Si2CGe (space group P3m1, trigonal), C-site As (AsC), 1 of 9 replaced
functional: GGA-PBE
lattice parameter a: 3.565 angstrom
c: 5.966 angstrom
mean dopant-site bond length (CN = 4): 2.502 angstrom
lattice volume change on a per-atom basis: 5.471 %

Hf3As2S3 (space group P-62m, hexagonal)
functional: GGA-PBEsol
lattice parameter a: 7.103 angstrom
c: 3.623 angstrom
mass density: 8.197 g/cm^3
mean nearest-neighbour (NN) spacing: 2.559 angstrom
average distance between As and its 6 nearest neighbours: 2.833 angstrom

Mo3WO12 (space group P1, triclinic)
functional: PET-OMat-S (machine-learned potential)
bulk modulus B_0: 42 GPa

Ga8Te2Se5S (space group Pm, monoclinic), neutral Se vacancy (VSe) (site 2 of 5), relative to the pure elements, supercell of 32 atoms
functional: PET-MAD-S 1.6+D3(BJ) (machine-learned potential)
formation energy E_f: 3.56 eV